First-principles data

the gas-phase dissociative electron attachment e⁻ + RhCl3 → RhCl2 + Cl⁻ was studied in CCSD(T)//ωB97X-D3(BJ) (remark: not checked against measurements; a ground state's spin is unsure), where its thermochemical threshold energy at 0 K equals -1.46 eV. Within B2GP-PLYP-D3(BJ)//ωB97X-D3(BJ), the gas-phase dissociative ionization e⁻ + Si(NMe2)2(OEt) → Si(NMe2)(OEt) + NMe2⁺ + 2 e⁻ (remark: not checked against measurements; a ground state's spin is unsure; the ion is taken intact, though it has a lower isomer) is found to have a thermochemical threshold energy at 0 K of 10.70 eV. Within B2GP-PLYP-D3(BJ)//ωB97X-D3(BJ), the gas-phase DEA channel AlCl3(thf) + e⁻ → AlCl2(thf)⁻ (weakly bound fragment complex) + Cl (thf: tetrahydrofuran) (remark: not checked against measurements) is found to have a thermochemical threshold energy at 0 K of 3.97 eV. Within B2GP-PLYP-D3(BJ)//ωB97X-D3(BJ), the gas-phase dissociative electron attachment e⁻ + tBu-dad → (CH3)3CNCHCNC(CH3)3⁻ + H (parent molecule: 1,4-di-tert-butyl-1,4-diazabutadiene) (remark: not checked against measurements) is found to have a thermochemical threshold energy at 0 K of 2.91 eV. the gas-phase ion-pair formation e⁻ + RhI2 → RhI⁺ + I⁻ + e⁻ was studied in B2GP-PLYP-D3(BJ)//ωB97X-D3(BJ) (remark: not checked against measurements; a ground state's spin is unsure), where its thermochemical threshold energy at 0 K equals 7.22 eV. Within PBE0-D3(BJ)//ωB97X-D3(BJ), the reaction ClF4(g) + e⁻ → ClF3⁻(g) + F(g) (remark: not checked against measurements) is found to have a thermochemical threshold energy at 0 K of -2.83 eV. Within B2GP-PLYP-D3(BJ)//ωB97X-D3(BJ), the gas-phase dissociative ionization e⁻ + NH2I → NH2⁺ + I + 2 e⁻ (remark: not checked against measurements) is found to have a thermochemical threshold energy at 0 K of 12.81 eV. Within PBE0-D3(BJ)//ωB97X-D3(BJ), ion-pair dissociation of gaseous CrF into Cr⁺ and F⁻ by electron impact (remark: not checked against measurements) is found to have a thermochemical threshold energy at 0 K of 8.60 eV. the gas-phase dissociative electron attachment e⁻ + RhCp(cod) → Rh(cod) + Cp⁻ (cod: 1,5-cyclooctadiene) was studied in ωB97M-V//ωB97X-D3(BJ) (remark: not checked against measurements), where its thermochemical threshold energy at 0 K equals 2.15 eV. dissociative ionization of gaseous CH3CHF into CH3CH + F⁺ + 2 e⁻ by electron impact (parent molecule: 1-fluoroethyl radical) was studied in B2GP-PLYP-D3(BJ)//ωB97X-D3(BJ) (remark: not checked against measurements; a ground state's spin is unsure), where its thermochemical threshold energy at 0 K equals 22.52 eV. the gas-phase dissociative ionization e⁻ + Ta(OMe)4 → Ta(OMe)3⁺ + OCH3 + 2 e⁻ was studied in PBE0-D3(BJ)//ωB97X-D3(BJ) (remark: not checked against measurements), where its thermochemical threshold energy at 0 K equals 9.39 eV. Within r2SCAN-D4//ωB97X-D3(BJ), TaF(g) + e⁻ → Ta(g) + F⁻(g) (remark: not checked against measurements; includes a large, rough spin-orbit shift; an atom's spin-orbit lowering may be too small) is found to have a thermochemical threshold energy at 0 K of 2.73 eV. free-electron attachment to gas-phase Se(CF3) producing the atomic selenium anion and neutral CF3 was studied in B2GP-PLYP-D3(BJ)//ωB97X-D3(BJ) (remark: not checked against measurements), where its thermochemical threshold energy at 0 K equals 0.59 eV. Within PBE0-D3(BJ)//ωB97X-D3(BJ), the gas-phase ion-pair formation e⁻ + Mo(CO)3 → Mo(CO)2⁻ + CO⁺ + e⁻ (remark: not checked against measurements) is found to have a thermochemical threshold energy at 0 K of 15.40 eV. the gas-phase dissociative electron attachment e⁻ + Ru(allyl)Cl(CO) → Ru(allyl)(CO) + Cl⁻ was studied in r2SCAN-D4//ωB97X-D3(BJ) (remark: not checked against measurements), where its thermochemical threshold energy at 0 K equals 0.59 eV. the gas-phase dissociative ionization e⁻ + CF3CH2I → CF3CHI⁺ + H + 2 e⁻ (parent molecule: 1,1,1-trifluoro-2-iodoethane) was studied in B2GP-PLYP-D3(BJ)//ωB97X-D3(BJ) (remark: this method's mean absolute error is over its lab check's limit), where its thermochemical threshold energy at 0 K equals 13.00 eV. the gas-phase dissociative electron attachment e⁻ + Y(iPr-fmd) → Y + iPr-fmd⁻ (iPr-fmd: N,N'-diisopropylformamidinato) was studied in r2SCAN-D4//ωB97X-D3(BJ) (remark: not checked against measurements; an atom's spin-orbit lowering may be too small), where its thermochemical threshold energy at 0 K equals 2.45 eV. the gas-phase dissociative electron attachment e⁻ + Ru(allyl)Br → RuBr⁻ + allyl was studied in B2GP-PLYP-D3(BJ)//ωB97X-D3(BJ) (remark: not checked against measurements), where its thermochemical threshold energy at 0 K equals 1.82 eV. Within ωB97M-V//ωB97X-D3(BJ), the gas-phase dissociative electron attachment e⁻ + IrOCl3 → IrCl3⁻ + O (remark: not checked against measurements; unsure, as CCSD(T) disagrees; a ground state's spin is unsure) is found to have a thermochemical threshold energy at 0 K of 0.10 eV. Within CCSD(T)//ωB97X-D3(BJ), electron-impact dissociative attachment of OsO2 gas forming OsO and O⁻ (remark: not checked against measurements; some of this molecule's thresholds have a large triples correction; a ground state's spin is unsure; lacks the spin-orbit correction) is found to have a thermochemical threshold energy at 0 K of 5.09 eV. the gas-phase dissociative electron attachment e⁻ + ZrCl3(NEtMe) → ZrCl2(NEtMe) + Cl⁻ was studied in PBE0-D3(BJ)//ωB97X-D3(BJ) (remark: not checked against measurements), where its thermochemical threshold energy at 0 K equals 1.47 eV. Within r2SCAN-D4//ωB97X-D3(BJ), the gas-phase ion-pair formation e⁻ + Mo(EtCp)2H → Mo(EtCp)2⁺ + H⁻ + e⁻ (remark: not checked against measurements) is found to have a thermochemical threshold energy at 0 K of 7.62 eV. Within CCSD(T)//ωB97X-D3(BJ), dissociative ionization of gaseous IrF3(OH) into IrF2(OH) + F⁺ + 2 e⁻ by electron impact (remark: not checked against measurements) is found to have a thermochemical threshold energy at 0 K of 21.01 eV. the gas-phase dissociative ionization e⁻ + MoCpCl2 → MoCl2⁺ + Cp + 2 e⁻ was studied in ωB97M-V//ωB97X-D3(BJ) (remark: not checked against measurements), where its thermochemical threshold energy at 0 K equals 12.49 eV. Within r2SCAN-D4//ωB97X-D3(BJ), the reaction CF3SH(g) + e⁻ → CF2SH⁻(g) + F(g) (parent molecule: trifluoromethanethiol) (remark: not checked against measurements) is found to have a thermochemical threshold energy at 0 K of 3.71 eV. Within r2SCAN-D4//ωB97X-D3(BJ), the gas-phase dissociative ionization e⁻ + MoCp2F → MoCpF + Cp⁺ + 2 e⁻ (remark: not checked against measurements) is found to have a thermochemical threshold energy at 0 K of 11.47 eV. the gas-phase dissociative ionization e⁻ + SnCl(NMe2)2 → Sn(NMe2)2 + Cl⁺ + 2 e⁻ was studied in B2GP-PLYP-D3(BJ)//ωB97X-D3(BJ) (remark: not checked against measurements), where its thermochemical threshold energy at 0 K equals 15.09 eV. Within ωB97M-V//ωB97X-D3(BJ), the gas-phase dissociative ionization e⁻ + ZrF4(AsH3) → ZrF4 + AsH3⁺ + 2 e⁻ (remark: not checked against measurements) is found to have a thermochemical threshold energy at 0 K of 9.99 eV. Within ωB97M-V//ωB97X-D3(BJ), the gas-phase dissociative ionization e⁻ + SiMe3(OCH2CF3) → SiMe3⁺ + OCH2CF3 + 2 e⁻ (remark: not checked against measurements) is found to have a thermochemical threshold energy at 0 K of 11.25 eV. the gas-phase dissociative electron attachment e⁻ + Sn(OtBu)3 → Sn(OtBu)2 + OtBu⁻ was studied in B2GP-PLYP-D3(BJ)//ωB97X-D3(BJ) (remark: not checked against measurements), where its thermochemical threshold energy at 0 K equals -0.36 eV. Within r2SCAN-D4//ωB97X-D3(BJ), dissociative ionization of gaseous TiClI into TiI + Cl⁺ + 2 e⁻ by electron impact (remark: not checked against measurements) is found to have a thermochemical threshold energy at 0 K of 18.00 eV. Within B2GP-PLYP-D3(BJ)//ωB97X-D3(BJ), the gas-phase dissociative electron attachment e⁻ + acnac → CH3C(O)CHC(CH3)NCH2⁻ + H (parent molecule: the neutral radical of the 4-methylamino-3-penten-2-onato ligand) (remark: not checked against measurements) is found to have a thermochemical threshold energy at 0 K of 1.03 eV.